- monoclinic Ni2K3SbO6 (C2/m): DFT-HSE06 wavenumber of the most intense Raman band calculated with HSE06 625 cm-1, Raman scattering efficiency of the strongest peak above 50 cm⁻¹ (HSE06) 117.7 10⁻⁹ per cm and steradian, total Raman scattering efficiency above 50 cm⁻¹ (HSE06, LO modes excluded) 149.1 10⁻⁹ per cm and steradian, area of the dominant Raman line normalised to that of the whole spectrum, from the HSE06 hybrid functional 79 %, highest Γ-point phonon frequency without LO–TO splitting (HSE06) 625 cm-1
- tetragonal InSbS4 (I-4): DFT-HSE06 (remark: relaxed again to an a axis 7% longer than its try's) wavenumber of the most intense Raman band calculated with HSE06 261 cm-1, Raman scattering efficiency of the strongest peak above 50 cm⁻¹ (HSE06) 1124.8 10⁻⁹ per cm and steradian, total Raman scattering efficiency above 50 cm⁻¹ (HSE06, LO modes excluded) 3343.4 10⁻⁹ per cm and steradian, area of the dominant Raman line normalised to that of the whole spectrum, from the HSE06 hybrid functional 34 %, highest Γ-point phonon frequency without LO–TO splitting (HSE06) 385 cm-1